First-principles data

[r2SCAN+rVV10] GaAlSb2 (11-20) surface (space group R3m): valence band maximum below the vacuum level = 4.89 eV
[r2SCAN+rVV10] Sc4As3Te (space group Cmmm): crystal density = 5.15 g cm⁻³, energy relative to the most stable decomposition products = 36 meV atom⁻¹, E_coh per atom = 5.13 eV atom⁻¹, total DOS at the Fermi energy = 0.26 per eV per atom
[r2SCAN's bands fitted to HSE06's (with spin-orbit coupling)] CsGaSb3As (space group Pnma), temperature: 600, bands: hse06, carriers: electrons, doping: 19: input bandgap (HSE06+SOC) = 0.96 eV
[r2SCAN] Ni2AlSi3 (space group R3m): V/N = 13.2 A^3/atom
[r2SCAN] ScZrPd6 (space group P63/mmc): crystal density = 10.14 g cm⁻³, energy relative to the most stable decomposition products = 21 meV atom⁻¹, E_coh per atom = 5.15 eV atom⁻¹, total DOS at the Fermi energy = 0.20 per eV per atom
[PBEsol] Mg14Ti7O12N9 (space group P-3m1), wavelength: 555, thickness: 200: smallest principal plasma frequency ħω_p = 0.00 eV, second-highest principal plasma energy divided by the highest = 1, spectral reflectance at 555 nm = 10 %, plasmonic FOM (−Re ε/Im ε) at 555 nm = 0.00, L* = 40, a* value = 11
[Boltzmann equation in r2SCAN+rVV10] platinous iodide (PtI2) (space group Pnnm), temperature: 300 (remark: relaxed again to an a axis 6% shorter than its try's): mean κ_lat at T = 300 K obtained by solving the phonon Boltzmann equation with r2SCAN force constants = 2.15 W/m-K, lowest directional κ_L at 300 K (r2SCAN, phonon BTE) = 0.36 W/m-K, lattice thermal conductivity anisotropy ratio κ_max/κ_min at 300 K (BTE, r2SCAN) = 15.75, r2SCAN Boltzmann-equation mean phonon linewidth relative to frequency at 300 K = 3.47 %, fraction of the phonon thermal conductivity carried by interband tunneling at 300 K (r2SCAN BTE) = 2.54 %
[r2SCAN with the gap of HSE06, with independent particles] Pb3MoO6 (space group Pnma): film k at 193 nm = 1.27, film RI at 193 nm = 2.24
[strained cells' stresses (r2SCAN+rVV10)] PbSnGe2Te4 (space group R3m), temperature: 600, bands: hse06, carriers: holes, doping: 19: input longitudinal modulus for the AMSET calculation = 65 GPa
[r2SCAN+rVV10] Mg3Zr4N7 (space group I4/mmm): bulk elastic modulus = 224 GPa
[HSE06+D3] indium oxide bromide (InOBr) (space group Pmmn): V/N = 20.7 A^3/atom
[r2SCAN+rVV10] Cu2TiTe3 (space group Pmmn): magnetization M = 0.00 Bohr magnetons per atom
[r2SCAN] AgCu2Sc3Se6 (space group P2/m): crystal density = 5.49 g cm⁻³, energy relative to the most stable decomposition products = 21 meV atom⁻¹, E_coh per atom = 4.43 eV atom⁻¹
[r2SCAN+rVV10] CsSbS2 (space group C2/c): ΔE_f = -0.87 eV atom⁻¹
[r2SCAN] Pd3S2 (01-12) surface (space group R32): surface energy = 0.70 J/m²
[Boltzmann equation in PET-OMat, on a structure that the potential relaxed and DFT didn't] SrThV2O6 (space group P21/m), temperature: 300: off-diagonal fraction κ_OD/κ_L at 300 K (phonon Boltzmann transport, MLFF) = 10.95 %, four-phonon scattering rate normalized to the total rate for heat-carrying phonons at 300 K (BTE with MLP force constants) = 3.2 %, thermal-conductivity-weighted median phonon mean free path at 300 K from the BTE with a machine-learning interatomic potential = 39.0 nm, κ_ph(300 K) along a from Boltzmann transport with a machine-learned force field = 3.31 W/m-K, bb component of the lattice thermal conductivity tensor at 300 K (BTE with MLIP force constants) = 5.12 W/m-K, c-axis κ_lat at 300 K from Boltzmann transport with a machine-learned force field = 3.93 W/m-K
[phonons alone in r2SCAN, at 300 K] CaPt2AuB (space group P4mm): electron λ_mfp (300 K, r2SCAN) = 35.5 nm
[r2SCAN] Sr5Pd4S (space group P-4m2): modulus of rigidity = 22 GPa, Young modulus = 57 GPa
[r2SCAN with the gap of HSE06, with independent particles] TiSnO3 (space group R3m): film k at 633 nm = 0.00, film RI at 633 nm = 2.63
[r2SCAN] CaLuB3O7 (space group Cmm2): ion-clamped dielectric constant = 3.30, wavenumber of the lowest optical phonon at the Γ point = 96 cm^-1, wavenumber of the highest vibrational mode at the Brillouin zone center with TO–LO splitting = 1342 cm^-1
[r2SCAN] Pb4Al6O12Te (space group I-43m), temperature: 300: lattice thermal conductivity along [001] at 300 K obtained by solving the BTE with r2SCAN force constants = 1.35 W/m-K
[HSE06] Si3F10 (space group P1): magnetization M = 0.00 Bohr magnetons per atom
[r2SCAN] Be2TeSe (102) surface (space group I-42d): surface energy = 0.47 J/m²
[r2SCAN+rVV10] tungsten(IV) selenide (WSe2) (space group P-6m2): magnetization M = 0.00 Bohr magnetons per atom